Computed values

Ni(tmeda)Cl2 adsorbed on Al-terminated NiAl(100), tmeda: tetramethylethylenediamine by rev-vdW-DF2 (remark: some starts fell apart, so it may be short-lived) → d$_{min}$(Ni–Al), adsorbate Ni to surface Al 2.36 Å, d$_{min}$(N–Al), adsorbate N to surface Al 2.25 Å, d$_{min}$(Cl–Al), adsorbate Cl to surface Al 2.25 Å, d(Ni–N) in the adsorbate 2.16 Å, longest C-N bond length in the adsorbate 1.50 Å, length of the C–C bond in the adsorbed state 1.52 Å